First-principles data

* Gd₃Pt₂AuIn₃ in P6̄2m, cell parameters taken from La₃Pt₂AuIn₃: DFT (LDA) DOS within ~0.2 eV of EF 0.772 states/eV per atom, DOS spin polarization near EF -14.91 %, largest single-site spin moment (m_max) 6.912 Bohr magnetons
* Hf₂FeIr in P4/mmm: PBEsol+SOC net magnetization 0.18 μB/atom
* Ni₂AuSn in F4̄3m, cell parameters taken from Ni₂CuSn: LDA (VWN) net magnetization 0.00 μB/atom
* Li3MgO in Pm-3m: hybrid DFT (HSE06) lowest optical phonon frequency at Γ (imaginary shown as negative) 159.5 cm-1
* FePtAuCu in I4̄m2: MACE-MPA-0 (machine-learned potential) bulk modulus K 173 GPa
* Al5As4Sb in Imm2, +2.4% biaxial strain in the (001) plane: DFT (LDA) atomic volume 24.2 Å³ per atom
* TiTaWCo in F4̄3m: hybrid DFT (HSE06) theoretical energy band gap 0.00 eV
* CoPd2IrGe8 in C2, at 6 GPa: DFT (LDA) DOS within ~0.4 eV of EF 0.288 states/eV per atom